First-principles data

N dangling bond with three Ga back bonds close to the interface of Al2SiO5 on (0001) GaN, 1.1 Å into the GaN from interface 2, the N face, (000-1), of GaN against Al2SiO5, total charge 0, reaction: N• + H2 → N-H + H by r2SCAN+rVV10 (remark: one path at one site in one model; the start was held apart, and is no minimum; the released atom ends up bonded, not free; not checked against measurements) => energy of the initial state relative to the neutral dangling bond alone and H2 in the gas 0.56 eV
Ru in place of one Si atom 4.9 Å below the Ni/Si-terminated NiSi(111) surface, axes b < a < c by RPBE on rescaled rev-vdW-DF2 geometries (remark: the same calculation in rev-vdW-DF2 missed its lab check on pure metals) => substitution energy (Ru taken from solid Ru, Si returned to solid Si) 2.26 eV
one Li atom on suspended single-layer 1H-MoS2 with a vacancy cluster of one Mo plus three nearest-neighbour S atoms, cut from the top face by RPBE on r2SCAN+rVV10 geometries (remark: the same calculation in r2SCAN+rVV10 missed its lab check) => binding energy (at its deepest site, against the free atom, positive if bound) 2.46 eV, energy relative to the free atom (at the transition state for passing through) -2.25 eV, energy relative to an adatom on the pristine sheet (at its deepest site) -1.05 eV, energy relative to an adatom on the pristine sheet (at the transition state for passing through) -0.84 eV
rutile SnO2 in P42/mnm, #136, Ga at the Sn position, charge +1, spin 1, about C2v symmetry, nucleus: Sn with 6 O at 2.05 to 2.09 Å, 4.86 Å from the atom with the most spin, mean of 4 alike by r2SCAN on HSE06 geometries => net spin on the atom (in its Voronoi cell) 0.000 electrons
S–Br pair (neutral atoms, isolated), most stable electronic state found, E = 0 for the dissociated atoms by scalar-relativistic Hartree-Fock (remark: not checked against measurements) => interaction energy (0.5 Å apart) 1129.8 eV, interaction energy (0.6 Å apart) 627.4 eV, interaction energy (0.7 Å apart) 376.7 eV, interaction energy (0.8 Å apart) 242.7 eV, interaction energy (0.9 Å apart) 162.7 eV, interaction energy (1 Å apart) 109.3 eV
a-InGaZnO4 cooled at a rate of 270 × 10¹² K/s, O atom (bonded to 3 In and 1 Ga; to 2 In and 1 Ga without the defect; 3.63 Å from the defect) at an O vacancy holding one H (charge -1; as H on metal; the missing O was bonded to 2 In and 1 Ga; nearest metals Zn at 1.5 Å, In at 1.9 Å, Zn at 2.1 Å, Zn at 2.6 Å and Ga at 3.0 Å) by HSE06 on r2SCAN geometries (remark: such values missed their lab check; a learned potential made the glass; metals trap two of the electrons, and in HSE06 such forms are almost never as stable as charge +1; includes a lasting rearrangement of the glass) => quadrupole coupling C_Q of ¹⁷O 4.43 MHz
the gas-phase dissociative electron attachment e⁻ + Hacnac → CH3C(O)CHC(CH3)NH + CH3⁻, parent molecule: 4-methylamino-3-penten-2-one by PBE0-D3(BJ)//ωB97X-D3(BJ) (remark: not checked against measurements) => thermochemical threshold energy at 0 K 3.45 eV
monoclinic HfO2 in P21/c, #14, Ta interstitial, charge 0, spin 1/2, about C1 symmetry, nucleus: Hf with 7 O at 2.12 to 2.26 Å and 1 Ta at 2.64 Å, 2.64 Å from the atom with the most spin by DD-PBE0 on HSE06 geometries (remark: hardly checked against measurements for such a metal; the orbital term is left out, and may be large; the isotropic part lacks core polarization) => isotropic ¹⁷⁷Hf hyperfine coupling a 77.8 MHz, axial ¹⁷⁷Hf hyperfine coupling b (A∥ = a + 2b) 11.5 MHz
CH2 adsorbed on α-cristobalite SiO2(101) with 4.9 single silanols per nm², coverage 0.61 per nm², reacted: CH3 (with H from the surface, on O) by r2SCAN+rVV10 (remark: this method missed its lab check; other products may be lower) => reactive adsorption energy from the gas (negative if exothermic) -3.76 eV
aqueous conversion of [CrOF4(H2O)] (distorted octahedral, singlet) to [CrOF4] (square pyramidal, singlet), liquid water as the balancing species by PBE0-D3(BJ)/SMD//B3LYP-D4 with no outer waters (remark: not checked against measurements) => standard Gibbs energy change at 25 °C 0.6 kJ/mol
amorphous Al2O3 with 7.2 OH per nm², acetone adsorbed, 1.11 nm² cell by transition-state theory on ωB97M-V//r2SCAN+rVV10 (remark: not checked against measurements; includes a surface proton's move; one patch of a glass that a learned potential made; the slab has a lower form) => Arrhenius activation energy of molecular desorption (250 °C) 1.02 eV, log10 of the rate constant of molecular desorption in s⁻¹ (150 °C) 5.7, log10 of the rate constant of molecular desorption in s⁻¹ (250 °C) 8.1, log10 of the rate constant of molecular desorption in s⁻¹ (350 °C) 9.7, log10 of the rate constant of molecular desorption in s⁻¹ (450 °C) 10.8
gaseous MnCl(CO)3, name: tricarbonylchloromanganese by ωB97X-D3(BJ) => zero-point energy 0.732 eV, lowest harmonic wavenumber 35 cm-1, highest harmonic wavenumber 2190 cm-1
bare Mo(110) substrate, ordered monolayer of the carboxylic acid C12H24O3 (R-COOH → RCOO* + ½ H2, R = 11-hydroxyundecyl), coverage 4.77 molecules nm⁻², 1 per surface cell by rev-vdW-DF2 (remark: a carboxylate has bent over, and binds through its carbon too) => number of gauche bonds in the tails 0 per cell, mean number of bonds to the surface 6 per molecule, mean bond length from the molecule's O to the surface's Mo 2.19 Å, mean bond length from the molecule's C to the surface's Mo 2.46 Å
the gas-phase dissociative ionization e⁻ + Sn(OAc) → Sn + OAc⁺ (rearranged) + 2 e⁻ by ωB97M-V//ωB97X-D3(BJ) (remark: not checked against measurements; an atom's spin-orbit lowering may be too small) => thermochemical threshold energy at 0 K 11.71 eV
SiN on the Ru/Si-terminated CsCl-type RuSi(110) surface by rev-vdW-DF2 (remark: this method missed its lab check) => formation energy (against NH3(g), SiH4(g) and H2(g)) -0.01 eV
wurtzite-type CoO(0001) surface with a bridging OH coverage of 5.7 nm⁻² (model of the native oxide of Co), reaction MoCl5 → MoCl4* + Cl* at a full inhibitor layer of acetylacetone (enol) (bound by Hacac + OH* → C5H7O2* + H2O; 2.8 per nm²), less one molecule per cell,, A = 1.40 nm², P = 10 Pa by transition-state theory on optB88-vdW//r2SCAN+rVV10 (remark: not checked against measurements; its electronic state is in doubt; this method nearly closes the oxide's gap; with estimated vibrations) => log10 of the rate constant of the reaction from the adsorbed state in s⁻¹ (400 °C) 5.4